Computed values

compound; space group; system; functional; remark; result
Ca₂Pd₂Bi; P4/mbm, #127; (100) face, t_film = 7.8 Å; r²SCAN+rVV10+SOC; -; WF 2.90 eV
Ni₂Se₃S; -; Ni_Se× (site 3 of 3) in a sheet, calculated in a cell of 36 atoms; HISS; -; theoretical ε(lowest unoccupied) − ε(highest occupied) 0.000 eV
CoCu₂Al; R3m, #160; -; hybrid DFT (HSE06); doubtful: it includes the strain energy of another functional's geometry; E_form -0.03 eV per atom
Ta₆Nb; R3̄, #148; (112̄0) face, t_film = 12.3 Å; DFT (r2SCAN); -; WF 4.20 eV
SrScHfPt₂; I4̄m2, #119; -; DFT-PBEsol; without LO-TO splitting; highest Γ-point phonon frequency 250 1/cm
Ru₄IrRh₃Co₆; Pm, #6; -; PET-OMat-S (machine-learned potential); -; cell volume per atom 12.9 Å³ per atom
YNi2Ga; P63/mmc; -; hybrid DFT (HSE06); -; theoretical band gap Eg 0.00 eV
H₈CdCuO₄Cl₄; P1̄, #2; S_Cl (2-fold site), 1 out of 12; DFT-PBEsol; -; substitution energy 2.29 eV
Cs3PtH5; P4/mbm; K substituting for Cs (14-fold site), 1 in 12; DFT (r2SCAN); -; substitution energy 0.32 eV
Mn3Fe4; I4mm; (100) surface, 3.7 Å film; DFT (r2SCAN); doubtful: it includes the strain energy of another functional's geometry; surface energy 1.90 J/m²
Ti3Co2Ga3; P-62m; (10-10) surface, 17.1 Å film; DFT (LDA); doubtful: it includes the strain energy of another functional's geometry; surface energy 2.66 J/m²
BaPt2Sb2; C2/m; (110) surface, 14.3 Å film; DFT (LDA); doubtful: it includes the strain energy of another functional's geometry; surface energy 0.92 J/m²
Ba₂CaF₆; Immm, #71; -; DFT-PBEsol; doubtful; hole effective mass (harmonic mean over directions) 3.938 m₀
Ag₂GaAl₆; C2/m, #12; Neᵢ×, calculated in a cell of 27 atoms; rMS-RPBEl; -; average DOS within approximately ±0.4 eV of the Fermi level 0.331 states/eV per atom
Pd6ZnIn5; C2/m; Co substituting for Pd (next to 7 In, 6 Pd and 1 Zn), 1 in 12; DFT (r2SCAN); -; "average DOS within approximately ±0.4 eV of the Fermi level 0.322 states/eV per atom; spin polarization near EF -5.59 %; largest local spin magnetic moment μ_spin 1.767 Bohr magnetons"
BaPt₂Al₂; I4/mmm, #139; (100) face, t_film = 8.5 Å; DFT-PBEsol; -; surface energy 1.10 J/m²
SrCaAuAg; F4̄3m, #216; -; rVV10; doubtful: it includes the strain energy of another functional's geometry; E_form -0.57 eV per atom
In₅AlN₂As₄; P3m1, #156; -; DFT (r2SCAN); -; average DOS within approximately ±0.4 eV of the Fermi level 0.077 states/eV per atom
Li₂Ta₅NbO₁₆; Pc, #7; -; DD-RSH-CAM; -; theoretical band gap Eg 6.21 eV
YGaGe; P3m1, #156; (112̄0) face, t_film = 8.2 Å; DFT (r2SCAN); -; WF 4.17 eV
La₃YSb₄; Cmmm, #65; Sc_Y, 1 out of 4; HISS; -; average DOS within approximately ±0.4 eV of the Fermi level 0.073 states/eV per atom
NaSrBi; -; (101̄0)-oriented film, thickness t ≈ 7 Å (ordered-cell indices), Ba substitution at the outermost Sr sites; DFT (r2SCAN); -; valence band maximum below the vacuum level 2.72 eV
V₄W; R3̄m, #166; (101̄1) face, t_film = 10.6 Å; optB86b-vdW; -; average DOS within approximately ±0.2 eV of the Fermi level 1.319 states/eV per atom
Cu₂SnTe₃; Imm2, #44; (100) face, t_film = 6.5 Å; DFT (LDA); -; WF 5.00 eV